With DFT-r2SCAN, we obtain for Cs$_{2}$MgICl$_{3}$ (space group Immm, No. 71) a cell volume per atom of 36.3 Å3/atom.
Calculations on MoRuCu (space group I4mm, No. 107) (with the lattice vectors of TaRuCu) with optB88-vdW yield a DOS near E$_{F}$ (about ±0.2 eV) of 1.240 states/eV per atom and a Fermi velocity averaged over the Fermi surface of 2.085 10⁵ m/s.
With DFT-PBEsol, we obtain for YZrAs (space group P4/nmm, No. 129) an ab-plane ρ × λ of 10.32 10⁻¹⁶ Ω m², a ρ$_{0λ}$ along c of 32.08 10⁻¹⁶ Ω m², a Poisson's ratio (Voigt–Reuss–Hill average) of 0.282, a longitudinal sound speed in the polycrystalline material of 5.086 km s⁻¹, a S-wave velocity of the polycrystalline material of 2.801 km s⁻¹ and an elastic Debye temperature θ$_{D}$ of 333.6 K.
With DFT-r2SCAN, we obtain for B2BaMgO5 (space group C2) a cell volume per atom of 13.1 Å3/atom.
Calculations on LiAgIn$_{2}$S$_{4}$ (space group I$\bar{4}$, No. 82) with DFT-PBEsol yield a compression modulus of 49 GPa.
With Tersoff (force field), we obtain for germanium (space group Ia$\bar{3}$, No. 206) a max. Γ phonon freq. (computed cell) of 300.1 cm^-1.
With DFT-r2SCAN, we obtain for YInS$_{2}$ (space group R$\bar{3}$m, No. 166) a calculated VBM–CBM gap of 1.28 eV.
With DFT-PBEsol, we obtain for MgTi$_{2}$W (space group P4/mmm, No. 123) (remark: without LO-TO splitting) a maximum zone-center phonon frequency (no LO-TO splitting) of 290 cm^-1.